(010) Ag2Te3 surface (Immm), d_slab = 4.3 Å by HSE06 (remark: doubtful: it includes the strain energy of another functional's geometry) -> surface energy 0.43 J/m²
FeGe2 (I4/mcm), Ni substituting for Fe, 1 in 8 by LDA (remark: doubtful: it includes the strain energy of another functional's geometry) -> substitution energy -0.12 eV
(010) Ag2Al4Cu3Ti surface (Cm), d_slab = 6.2 Å by PBEsol -> density of states within about 0.2 eV of the Fermi level 0.476 states/eV per atom
AlAs4GaIn3Sb (Cm) by r2SCAN -> volume 27.2 Å³ per atom
Cd3PbSSe3 (Cm) by PBEsol -> energy of formation -0.50 eV per atom
CuMg7O8 (P4/mmm), Mg_Cu^{0} defect, 64-atom supercell by LDA -> density of states within about 0.4 eV of the Fermi level 0.148 states/eV per atom
NaRuF6 (R-3), Rh substituting for Ru, 1 in 4 by PBEsol -> substitution energy 2.35 eV
TiAl3-type Pd3In (I4/mmm), Zr substituting for In, 1 in 8 by PBEsol -> substitution energy -1.30 eV